* ZnCl* + H* → Zn* + HCl* on the Ir(111) surface: RPBE//rev-vdW-DF2 (remark: this method puts whole depositions too far uphill) reaction energy with each species adsorbed separately 1.66 eV
* amorphous HfO2 with 6.7 OH/nm², reaction O-H* + Hf(NMe2)4 → O-Hf(NMe2)3* + HNMe2 (Hf(NMe2)4 = tetrakis(dimethylamido)hafnium) at a full inhibitor layer of hexamethyldisilazane (bound by SiMe3(NHSiMe3) + H* → SiC3H9* + SiC3H11N; 2.5 per nm²), less one molecule per cell,, 1.19 nm² cell: rev-vdW-DF2//r2SCAN+rVV10 (remark: not checked against measurements; one patch of a glass that a learned potential made) ΔE_rxn (separated reactants → adsorbed products) -1.00 eV